First-principles data

Task: estimate the ωB97X-D3(BJ) result for the gas-phase ligand exchange via proton transfer InF3 + (CH3)3CNH2 → In((CH3)3CNH)F2 + HF.
Answer: length of the reacting In–F bond in the first reactant 1.92 Å, In–F Mayer bond order in the first reactant (reacting bond) 0.91, Hirshfeld stockholder charge of the first reactant's indium atom 0.99 e, R_H–N (reacting bond in reactant 2) 1.02 Å and Mayer's bond order for the reacting hydrogen-nitrogen bond in the second-listed reactant 0.99

Q: What does B3LYP-D4/C-PCM give for the first transition state in the aqueous cleavage of the In-O bond of In(OH)F(H2O)-OIn(OH)2(H2O) (a cluster model of In2O3) by HF (3 further explicit waters, etchant at 1 mol/L, a path on which the metal first binds the new group; at this point: In-F forms)?
A: The length of the partially formed In-F bond is 2.480 Å and the angle between the forming bond and the leaving-group bond is 79 degrees.